rVV10 gives TaSnTiS6 [P3m1] (ε_[11-20] = +1%, uniaxial) a cell volume per atom of 21.2 A^3/atom. HSE06 predicts that GaRu2U2 [P4/mbm] (remark: doubtful: it includes the strain energy of another functional's geometry) has a ΔE_f of -0.37 eV per atom. HSE06 gives ScYO4 [Cm] ((001) in-plane biaxial strain of -0.5%) a length of lattice vector a of 6.658 Å, a cell length b of 3.525 Å, a c lattice constant of 5.979 Å, a ρ_calc of 4.708 g/cm^3, a mean NN distance of 1.915 Å and a minimum distance from O to its nearest neighbors of 1.444 Å. r2SCAN predicts that GaPd2 [I4/mcm] has a lowest zone-centre optic mode frequency (negative when imaginary) of 76.16 cm^-1. r2SCAN gives RhAuCd2In2 [P4/mmm] a ρ_calc of 9.412 g/cm^3 and a mean NN distance of 2.744 Å. HSE06@PBE predicts that a 2D form of arsenic selenide (biaxially strained in plane by -1.2%) has an ionization energy of 5.25 eV. MACE-MPA-0+D3(BJ) (machine-learned potential) predicts that In5AlAs4Sb2 [Pmm2] (+3.6% shear strain between [010] and [100]) has a strain-induced change in total energy of 1.309 meV per atom and a shear stress component of 0.394 GPa. HISS gives Ti4WTa5 [P4/mmm] (external pressure of 3 GPa) a density of electronic states g(E) within roughly 0.2 eV on either side of the Fermi level of 1.388 states/eV per atom. PBEsol+SOC predicts that InNi4 [Imma] has a density of electronic states g(E) within roughly 0.2 eV on either side of the Fermi level of 1.121 states/eV per atom, a largest local magnetic moment (spin contribution) of 0.288 Bohr magnetons and a maximum absolute site-resolved orbital moment m_orb of 0.021 Bohr magnetons. r2SCAN predicts that molybdenum monoboride [I41/amd] (-4.5% uniaxial deformation along [001], cell otherwise fixed) has a density of electronic states g(E) within roughly 0.2 eV on either side of the Fermi level of 0.300 states/eV per atom, a strain-induced change in total energy of 42.34 meV per atom and an applied uniaxial stress (σ > 0 for tension) of -31.10 GPa. r2SCAN gives wurtzite-derived Mg2PN3 ((100) in-plane biaxial strain of -1.2%) an electron effective mass of 0.41 m_e. PBEsol gives In2PdAg2Co [P3m1] a net magnetization of 0.18 μB per atom. MS1 predicts that SnAuSb [P213] ((001) in-plane biaxial strain of +3%) has a calculated E_gap of 0.00 eV. HSE06 predicts that Ni2Co3RuTa2 [Cmmm] has a ΔE_f of -0.27 eV per atom. LDA predicts that magnesium thioaluminate [R-3m] has a bulk modulus B_0 of 46 GPa. r2SCAN gives ScIn2AlN4 [P4/mmm] a directional harmonic mean hole mass ⟨1/m_h*⟩⁻¹ of 0.455 m_e.